DFT results

| crystal | functional | interface energy E$_{int}$ [J/m2] |
|---|---|---|
| PtGe$_2$ contact on InAs (100) | DFT-r2SCAN | 0.618 |
| Sc$_3$Si$_5$ contact on SiGe (100) | DFT-r2SCAN | 1.11 |